Computed values

| Compound | Space group | System | Functional | Remark | Result |
|---|---|---|---|---|---|
| monoclinic P$_2$W | - | - | PBEsol+SOC | - | density of states N(E) averaged over approximately E$_F$ ± 0.2 eV 0.279 states/eV per atom |
| Ge$_2$PdPt | #26 | - | DFT (PBE) | - | density of states N(E) averaged over approximately E$_F$ ± 0.2 eV 0.278 states/eV per atom |
| PtSi$_4$TiZr$_2$ | #6 | under biaxial strain of -2% in the (001) plane | DFT (PBEsol) | doubtful: the average over energy may be far from the value at the Fermi level itself, and can even change the other way | density of states N(E) averaged over approximately E$_F$ ± 0.2 eV 0.460 states/eV per atom |
| As$_2$Cu | #58 | - | r2SCAN meta-GGA | - | density of states N(E) averaged over approximately E$_F$ ± 0.2 eV 0.417 states/eV per atom |
| GdHgPb | #194 | - | DFT (PBE) | doubtful | density of states N(E) averaged over approximately E$_F$ ± 0.2 eV 0.922 states/eV per atom; spin polarization ratio near the Fermi energy -63.76 % |
| C$_2$TaW | #12 | - | DFT (PBEsol) | - | density of states N(E) averaged over approximately E$_F$ ± 0.2 eV 0.344 states/eV per atom |
| Mn2As | P4/nmm | no spin | DFT (PBEsol) | - | density of states N(E) averaged over approximately E$_F$ ± 0.2 eV 1.113 states/eV per atom; ΔE vs. FM start 69.42 meV per Mn atom |
| CuO$_3$Sr$_2$ | #71 | uniaxial [010] strain of -1.5% | PBEsol+U | - | density of states N(E) averaged over approximately E$_F$ ± 0.2 eV 0.121 states/eV per atom |
| RuSe$_2$ | #136 | - | LDA (VWN) | - | density of states N(E) averaged over approximately E$_F$ ± 0.2 eV 0.458 states/eV per atom |
| Al$_2$Y | #227 | lattice fixed to that of LuAl$_2$ | AM05 | - | density of states N(E) averaged over approximately E$_F$ ± 0.2 eV 0.645 states/eV per atom |
| ordered Sn$_{0.5}$Ge$_{0.25}$Si$_{0.25}$ | #25 | under biaxial strain of +3% in the (001) plane | DFT (PBEsol) | doubtful | density of states N(E) averaged over approximately E$_F$ ± 0.2 eV 0.080 states/eV per atom |
| MoN$_2$Ti | #187 | under 9 GPa | r2SCAN meta-GGA | - | density of states N(E) averaged over approximately E$_F$ ± 0.2 eV 0.279 states/eV per atom; average v$_F$ 2.233 10⁵ m/s |
| V2GeO2 | - | sheet | BLYP | - | density of states N(E) averaged over approximately E$_F$ ± 0.2 eV 0.625 states/eV per atom; spin polarization ratio near the Fermi energy 61.50 %; highest spin moment of any atom 1.680 μB |
| orthorhombic NiSi | #62 | - | DFT (PBE) | - | density of states N(E) averaged over approximately E$_F$ ± 0.2 eV 0.286 states/eV per atom |
| CGe$_3$Si$_3$Sn | #38 | uniaxial [010] strain of +1% | DFT (PBEsol) | - | density of states N(E) averaged over approximately E$_F$ ± 0.2 eV 0.245 states/eV per atom |
| NiCl2 | Fm-3m | at 3 GPa | DFT-LDA | doubtful | density of states N(E) averaged over approximately E$_F$ ± 0.2 eV 0.725 states/eV per atom; spin polarization ratio near the Fermi energy -92.93 % |
| PtPdSi2 | Pmn21 | -1% biaxial strain in the (010) plane | TPSS | - | density of states N(E) averaged over approximately E$_F$ ± 0.2 eV 0.268 states/eV per atom |
| AlInNSb | #156 | +1.5% shear, axes [11$\bar{2}$0] and [1$\bar{1}$00] | r2SCAN meta-GGA | - | density of states N(E) averaged over approximately E$_F$ ± 0.2 eV 0.205 states/eV per atom |
| CuFPPb | #123 | - | SCAN | - | density of states N(E) averaged over approximately E$_F$ ± 0.2 eV 0.189 states/eV per atom; average v$_F$ 11.00 10⁵ m/s |
| Co$_2$Ni$_2$Si$_3$V | #6 | - | r2SCAN meta-GGA | - | density of states N(E) averaged over approximately E$_F$ ± 0.2 eV 0.445 states/eV per atom |
| CuBiOTe | P4/nmm | -0.5% biaxial strain in the (001) plane | DFT (PBE) | - | density of states N(E) averaged over approximately E$_F$ ± 0.2 eV 0.092 states/eV per atom; E(ε) − E(0) 0.460 meV per atom; average in-plane stress (tensile positive) -0.594 GPa |
| CuFInN | #160 | - | DFT (PBEsol) | - | density of states N(E) averaged over approximately E$_F$ ± 0.2 eV 0.229 states/eV per atom; average v$_F$ 1.950 10⁵ m/s |
| MnFe | P4/mmm | - | DFT (PBE) | doubtful: the run may have ended in a false, metastable or unconverged electronic or spin state | density of states N(E) averaged over approximately E$_F$ ± 0.2 eV 1.569 states/eV per atom; average v$_F$ 3.084 10⁵ m/s |
| CdI2-type PtSe$_2$ | - | under 1 GPa | vdW-DF-cx | - | density of states N(E) averaged over approximately E$_F$ ± 0.2 eV 0.247 states/eV per atom |